r²SCAN+rVV10 predicts that the 180° domain wall on (010) in polar orthorhombic (Pca21) ZrO2 (with the tetragonal pattern kept and the polar layers shifted by half a cell, at -1% biaxial strain across the polar axis) (remark: not checked against measurements) has a calculated bandgap energy (of a single domain, on the supercell's k-mesh) of 4.40 eV, a calculated bandgap energy (with the walls, on the supercell's k-mesh) of 4.36 eV, an upward shift of the valence band top from its single-domain position of 0.05 eV and a CBM shift with respect to the single domain of 0.02 eV.

DFT-LDA predicts that Ge-doped t-Hf₀.₅Zr₀.₅O₂ (P42/nmc, 6.25% Ge on cation sites) (σ = 0, single SQS configuration, Hf₁₅Zr₁₅Ge₂O₆₄) (remark: not checked against measurements; the cell is held, and may deform if free) has an orientationally averaged ε∞ of 5.34.

PBEsol with a finer k-mesh on r²SCAN+rVV10 geometries gives a shorted capacitor of polar (Pca21) HfO2 (001) between O-ended IrO2(100) electrodes (8 cation planes thick, rutile IrO2 strained to fit the film, abrupt single-domain model, polarization counted from cubic fluorite) (remark: the same calculation in r2SCAN+rVV10 missed its lab check; the electrode is strained by up to 5.1%; includes any change in the interface's bonding) a Φn(P away from electrode) − Φn(P toward electrode) of 1.78 eV.

B2GP-PLYP-D3(BJ)//ωB97X-D3(BJ) predicts that the gas-phase ion-pair formation e⁻ + ZrCpBr → ZrBr⁺ + Cp⁻ + e⁻ (remark: not checked against measurements) has a thermochemical onset at 0 K of 9.80 eV.

r²SCAN gives an O atom (neighbours Ga at 1.87 Å (which has 4 O), Zn at 1.97 Å (3 O), In at 2.17 Å (5 O), Zn at 2.34 Å (3 O); 2.69 Å from the defect) at interstitial H (charge -1; as H on metal; nearest metals Zn at 1.6 Å, Zn at 1.8 Å, Zn at 3.3 Å, Ga at 3.4 Å and Ga at 3.7 Å) in amorphous InGaZnO4 of low density (5.24 g/cm³) (remark: such values missed their lab check; a learned potential made the glass; usually not the lowest form at this charge; the sign means little, as η is near 1) a ¹⁷O NMR quadrupolar coupling parameter C_Q of 2.44 MHz and a quadrupolar asymmetry parameter ηQ of 0.93.

r²SCAN predicts that an O atom (bonded to 2 In and 3 Zn; 3.60 Å from the defect) at interstitial H (charge -1; as a hydroxyl; nearest metals Zn at 2.0 Å, In at 2.4 Å, In at 2.7 Å, In at 2.7 Å and In at 3.0 Å) in In-Zn-O in the amorphous phase (In:Zn at. ratio 1:1) (remark: such values missed their lab check; a learned potential made the glass; metals trap two of the electrons, and in HSE06 such forms are almost never as stable as charge +1) has a ¹⁷O NMR quadrupolar coupling parameter C_Q of 3.11 MHz and a quadrupolar asymmetry parameter ηQ of 0.37.

r²SCAN+rVV10 gives an unsupported 6-cation-layer Hf₀.₅Zr₀.₅O₂ (100) slab cleaved from the antipolar Pbca phase (indices in the a, b, c = 10.0, 5.2, 5.1 Å setting, Hf/Zr alternating plane by plane, adsorbate-free) (remark: not checked against measurements) a specific surface energy (mean of both faces) of 2.23 J m⁻², an E_rel (reference: bulk monoclinic P21/c) of 638.0 meV per cation, a ΔE_bulk of the parent phase relative to the m-phase (P21/c) of 21.6 meV per cation and an unsigned vacuum potential jump ΔV_vac between opposite faces of 0.00 eV.

LAK on r²SCAN geometries predicts that Sb-doped SnO₂ (P42/mnm, 6.25% of Sn sites substituted, 1.7×10²¹ cm⁻³) (periodic dopants in charge state q = 0, undoped lattice parameters from r2SCAN, w/o SOC) (remark: not checked against measurements) has a Fermi energy measured from the bottom of the conduction band for rigid filling of the undoped host bands with as many electrons of 1.537 eV and a rigid-band density of states at the Fermi level of the undoped host at the same electron concentration of 2.3e+21 per eV per cm³.

DD-r²SCAN gives the hydrogen-carbon pair (Hᵢ–C_O) in low quartz (SiO₂) (net magnetization 1 μB (q = 0), 0 μB (q = -1)) (remark: such values missed their lab check) a full width at half maximum of the emission band at 0 K for electron capture at charge 0 of 0.68 eV and a full width at half maximum of the emission band at 0 K for hole capture at charge -1 of 0.70 eV.

PBE0-D3(BJ)//ωB97X-D3(BJ) predicts that dissociative electron attachment to gas-phase CrBr₂ yielding CrBr⁻ + Br (remark: not checked against measurements; a ground state's spin is unsure) has a thermochemical onset at 0 K of 1.90 eV.

LAK on r²SCAN geometries predicts that an O atom (bonded to 2 In and 2 Ga; to 2 In and 1 Ga without the defect; 3.05 Å from the defect) at an O vacancy holding two H (charge +2; as one H on metal and a hydroxyl; the missing O was bonded to 2 In, 1 Ga and 1 Zn; nearest metals Zn at 2.0 Å, Ga at 2.1 Å, In at 2.5 Å, In at 2.9 Å and Ga at 3.2 Å) in non-crystalline In–Ga–Zn oxide with [In]:[Ga]:[Zn] = 1:2:1 (remark: such values missed their lab check; a learned potential made the glass) has a ¹⁷O NMR quadrupolar coupling parameter C_Q of -3.25 MHz.

r²SCAN-D4//ωB97X-D3(BJ) gives the electron-impact fragmentation of SnCl₄(NH₃) gas into the cation SnCl₃(NH₃)⁺ and the atomic anion Cl⁻ (remark: not checked against measurements) a thermochemical onset at 0 K of 6.90 eV.

RPBE on rescaled PBEsol geometries gives silicon as a solute on the (111) face of Cu (space group #225) ((332) vicinal, no reconstruction, step B (close-packed, triangular microfacet), 11.7 Å terraces, 1 Si/7.6 Å of step, vs. first-layer Si_Cu at mid-terrace) (remark: not checked against measurements; sensitive to the k-mesh) a site energy for substitution of a step-edge Cu atom of -0.02 eV, a site energy for substitution of a top-layer Cu atom at the foot of the step of 0.20 eV, a site energy as a step-attached adatom (extra Cu atom referenced to the bulk) of 0.43 eV and a site energy as a terrace adatom (extra Cu atom referenced to the bulk) of 1.22 eV.

CCSD(T)//PBE0-D3(BJ) predicts that the gas-phase reaction InH2(NiPr2) → InH + HNiPr2 (remark: not checked against measurements) has a molar enthalpy of reaction, Δ_rH_m, at 298 K of 11.6 kJ mol⁻¹.

r²SCAN+rVV10 on rescaled PBEsol geometries predicts that the type-B close-packed step edge with a triangular microfacet on the N-terminated (111) face of TiN (space group #225) (stepped (331) surface, terraces 6.0 Å across, non-reconstructed one-layer step, edge termination of second-lowest PBEsol formation energy with chemical potentials halfway between their limits, most undercoordinated atom N (2 neighbors), N-enriched by 0.33 atoms per repeat length compared with bulk and terraces) (remark: run without spin, though a magnetic state lies lower; such dipoles came out smaller than the few measured ones) has a step-edge dipole p_step per unit cell along the step (positive if the work function drops) of -0.231 D.

r²SCAN gives a freestanding 0.99 nm (001) film of Ru₂Si (space group #62) (16 atomic layers, Si termination top and bottom, bulk-truncated d12(Si–Ru) = 0.24 Å, 300 K, I ∥ [010], site-projected within atomic spheres) a fraction of the ballistic conductance carried by layer 7 from the top (Si) of 0.5 % and a fraction of the ballistic conductance carried by layer 8 from the top (Ru) of 9.9 %.

ωB97M-V/SMD//B3LYP-D4 gives Si-Si scission by HF₂⁻(aq) (Si model cluster: Si(SiH₃)(OH)F-SiH₃) (plus 3 explicit H2O, etchant conc. 1 M, proceeding associatively) (remark: this method missed its lab check) a ΔEel(separated reactants → reactant complex) of -36.4 kJ mol⁻¹, an electronic energy change from the isolated reactants to the first TS (silicon–fluorine bond formation and hydrogen transfer) of -42.2 kJ mol⁻¹, a ΔEel (separated reactants → INT1 adduct) of -59.3 kJ mol⁻¹, a TS2 electronic energy referenced to the free reactants (Si-Si bond-breaking step) of -10.8 kJ mol⁻¹, an electronic energy of IM2 (bond cleaved, new group attached to the centre) with respect to the isolated reactants of -12.5 kJ mol⁻¹ and a TS3 electronic energy relative to the sum of the isolated reactant energies (2-fold H transfer) of -2.1 kJ mol⁻¹.

r²SCAN-D4//ωB97X-D3(BJ) gives the gas-phase dissociative ionization e⁻ + AsH2(SiMe3) → AsH2⁺ + SiMe3 + 2 e⁻ (remark: not checked against measurements) a thermochemical onset at 0 K of 12.47 eV.

r²SCAN+rVV10 gives a 5-layer stack of BN in Ab Bc Ca Ab Ba stacking (stacking sequence read from the bottom up, capital letters denote anions) (remark: not checked against measurements) a ⟨φ⟩_5 − ⟨φ⟩_4 (layer averages of the electrostatic potential at the atoms, numbered from the lowest layer) of -22.5 mV and an electron transfer into layer 5 from the underlying layer 4 of 0.17 ×10¹² cm⁻².

HSE06 on r²SCAN+rVV10 geometries predicts that AlN with 4.17% cation-site B doping in the layered-hexagonal (h-BN-type) phase, layers held planar (on a wurtzite-phase (0001) template at +3% epitaxial strain, single quasirandom Al₄₆B₂N₄₈ supercell) (remark: not checked against measurements) has a total energy relative to the wurtzite-structure film of 231.9 meV per formula unit.

ωB97M-V//ωB97X-D3(BJ) predicts that gaseous AsCl2(SMe) (name: dichloro(methanethiolato)arsine) has an arsenic 4p content of the orbital containing the added electron in the relaxed negative ion of 68 %, a sulfur 3p content of the orbital containing the added electron in the relaxed negative ion of 18 %, a chlorine 3p content of the orbital containing the added electron in the relaxed negative ion of 12 % and an rms radius of the anion orbital holding the extra electron after geometry relaxation of 1.9 Å.

r²SCAN predicts that an O atom (bonded to 1 In, 2 Ga and 1 Zn; 3.31 Å from the defect) at an O vacancy holding one H (charge -1; as H on metal; the missing O was bonded to 2 Ga and 1 Zn; nearest metals Zn at 1.2 Å, Ga at 1.8 Å, Ga at 2.2 Å, Zn at 3.1 Å and Zn at 3.6 Å) in non-crystalline In–Ga–Zn oxide with [In]:[Ga]:[Zn] = 1:3:2 (remark: not checked against measurements; a learned potential made the glass; metals trap two of the electrons, and in HSE06 such forms are almost never as stable as charge +1; includes a lasting rearrangement of the glass; without the cell's charged background, about 0.2 eV higher per unit of positive charge; with the core hole its sign may differ) has an initial-state O 1s core-level shift (CLS) from the mean O binding energy in the defect-free film of 0.01 eV and an initial-state contribution to the O 1s binding energy shift, referenced to the same atom with no defect present of -0.13 eV.

LAK on r²SCAN geometries predicts that an O atom (bonded to 2 Ga and 2 Zn at 1.82 to 2.39 Å) in Ga-Zn-O in the amorphous phase (Ga:Zn at. ratio 1:1) (quenched, defect-free, sample ID 1) (remark: such values missed their lab check; a learned potential made the glass) has a ¹⁷O NMR quadrupolar coupling parameter C_Q of -4.14 MHz.

r²SCAN gives H interstitial in an amorphous Ga-Zn mixed oxide (Ga:Zn = 5:1 by moles of metal) (H attached to Ga (1.66 Å) and a second Ga (1.87 Å), 2.24 Å from the closest O, charge state q = -1) (remark: a learned potential made the glass; this method's wavenumbers just missed their lab check) a highest H vibrational frequency in the harmonic approximation of 1666 cm⁻¹ and a Bader net charge on hydrogen of -0.48 e.